When MoAl5 on a ZnTe(110) substrate is calculated with r²SCAN, the interfacial energy γ is 1.17 J/m2.